Computed values

[r2SCAN] Li7Ti2S6 in R-3: formation energy per atom = -1.48 eV/atom
[r2SCAN+rVV10] Ga2O2(SeO3) in C2/m: net spin moment = 0.00 μB/atom
[diffusion Monte Carlo on cohesion (with LDA's fixed nodes, against r2SCAN)] trigonal CaI4Li4Se in #156: DMC correction to the cohesive energy = 0.05 eV/atom
[PBEsol+DMFT at 600 K with a fixed double counting, paramagnetic] monoclinic MgN6NiTi4 in #12, double counting: fixed, bands: pbesol, kelvin: 600: DMFT bandgap Eg in the PM phase = 0.0 eV, DFT+DMFT mass enhancement factor = 2.95, γ per formula unit (DMFT) = 45.8 mJ/(mol K²), maximum single-axis long-lived local moment of the paramagnetic phase from DMFT = 0.60 μ_B, maximum instantaneous local moment along a single axis (DMFT) = 1.38 μ_B
[r2SCAN+U] monoclinic InO8V3 in #15: V/N = 12.7 Å³ per atom
[HSE06] trigonal Cr7Lu2N9 in #164: V/N = 9.8 Å³ per atom
[r2SCAN+rVV10] Cs2ErInBr6 in I4/m: ρ = 4.56 g/cm3, E_hull (compound itself excluded from the hull) = 16 meV/atom
[r2SCAN+rVV10] (10-14) rhombohedral In2S5Zn2 surface in #160: surface energy per unit area = 0.53 J/m^2
[r2SCAN+rVV10] BiIn3Te6 in P21/m: theoretical lowest direct bandgap = 0.42 eV
[r2SCAN+DMFT at 600 K with a fixed double counting, paramagnetic] cubic Al2FeRu in #225, double counting: fixed, bands: r2scan, kelvin: 600: DMFT bandgap Eg in the PM phase = 0.0 eV
[r2SCAN] monoclinic O2ScSr in #15: formation energy per atom = -3.15 eV/atom
[PBEsol+DMFT at 600 K with a fixed double counting, paramagnetic] cubic NTi3Zn2 in #213, double counting: fixed, bands: pbesol, kelvin: 600: DMFT bandgap Eg in the PM phase = 0.0 eV, DFT+DMFT mass enhancement factor = 1.30, γ per formula unit (DMFT) = 20.0 mJ/(mol K²), maximum single-axis long-lived local moment of the paramagnetic phase from DMFT = 0.30 μ_B, maximum instantaneous local moment along a single axis (DMFT) = 1.64 μ_B
[r2SCAN+U] monoclinic BaFe3KO6 in #4: highest magnetic moment on any atom = 3.72 μ_B, μ0M = 0.00 T, min(E_non-FM) − EFM = -263 meV per magnetic atom
[r2SCAN] cubic GdH6RbRu in #216: formation energy per atom = -0.39 eV/atom
[r2SCAN+rVV10] MoGe in P4/nmm, no spin: V/N = 15.0 Å³ per atom
[r2SCAN] Na4CaSI4 in I4/mmm: G-modulus = 14 GPa, Young's modulus E = 34 GPa
[an optimally tuned hybrid with spin-orbit coupling] cooperite (PtS): theoretical band gap = 1.40 eV; vs lab value: band gap = 0.64 eV (tetragonal, B17, polycrystal, thermal gap, p-type)
[r2SCAN+U] orthorhombic Ga3O6V in #22: highest magnetic moment on any atom = 1.50 μ_B, μ0M = 0.00 T, min(E_non-FM) − EFM = -59 meV per magnetic atom
[r2SCAN] monoclinic GaN5Zr3 in #12: V/N = 12.5 Å³ per atom
[r2SCAN+U] trigonal CoO6PdZr in #162: V/N = 10.8 Å³ per atom
[r2SCAN] MoRh8 in C2/m: net spin moment = 0.00 μB/atom
[r2SCAN+rVV10] monoclinic ErHOSe in #11: V/N = 16.0 Å³ per atom
[r2SCAN] tetragonal B2CoNb2 in #127: highest magnetic moment on any atom = 1.70 μ_B, μ0M = 0.42 T, abs((N_↑ − N_↓)/(N_↑ + N_↓)) at EF = 6 %, min(E_non-FM) − EFM = 18 meV per magnetic atom
[RPBE] YFe10Ge2 in Immm, compare: mixture: volume V from the Hammer–Hansen–Nørskov functional (RPBE) = 13.57 Å³ per atom, RPBE enthalpy of formation ΔHf at 0 K = -0.144 eV/atom, RPBE max. site moment = 2.57 μ_B